r2SCANh run on Hg2SO4 (P2/c) finished: calculated band gap = 3.13 eV
LAK run on Pb2V2O11Se2 (P-1), single point on the r2SCAN geometry finished: calculated band gap = 2.72 eV [expt.: Pb2V2O11Se2 (triclinic): band gap 2.39 eV]